Compound  Symmetry  System  Method  V/N [Å³/atom]
W2FeSn  P-4m2  -  DFT (r2SCAN)  18
Zn2WO5  P21/c  -  DFT (r2SCAN)  12
ordered In0.4Al0.6N  Pna21  -  DFT (r2SCAN)  12
Pb3O2  Pbcm  -  r²SCAN+rVV10  22
AuTaSe  C2/m  -  r²SCAN+rVV10  19
V3Sb2  P21/m  -  r²SCAN+rVV10  18
Fe2GaVO6  R3  -  hybrid DFT (HSE06)  10
Zn2GeO3  P212121  -  DFT (r2SCAN)  13
TiVPd2Si2  Pmn21  -  DFT (r2SCAN)  14
Ge3N4  Cmcm  -  DFT (r2SCAN)  9
V2Cr3Si  P-3m1  -  DFT (r2SCAN)  13
LaTiVO6  P-1  no spin  DFT (r2SCAN)  14
Ca2TiF6  Pmmn  -  r²SCAN+U  13
InTaO  P4/nmm  -  DFT (r2SCAN)  16
ordered BiTe0.5Se2.5  I4/mmm  -  r²SCAN+rVV10  30
Ti3VCrMnC  F-43m  -  DFT (r2SCAN)  14
Sn2WO4  P21/c  -  r²SCAN+rVV10  15
RbBeSb  P-6m2  -  DFT (r2SCAN)  30
MnFe2B4  Immm  -  DFT (r2SCAN)  8
GaHfN  Pma2  -  DFT (r2SCAN)  14
Nb2SiO7  P21  -  r²SCAN+rVV10  12
LaAg3SnO5  I4/mmm  -  r²SCAN+rVV10  16
Zn3NiTe5  P3  -  r²SCAN+rVV10  27
Ni5GeO4(BO3)2  Pnma  -  r²SCAN+U  9